Calculated properties

## rhombohedral As2MnNiO6 (space group R3m)
LDA results
remark: doubtful: the cell and its end members may not have kept one structure
ΔE_mix vs. R3m MnAsO3 and R3m NiAsO3: -35.15 meV per atom

## tetragonal AlGaNiRu (space group P4mm)
PET-OMat-S (machine-learned potential) results
remark: without LO-TO splitting
top zone-centre optical mode: 333 1/cm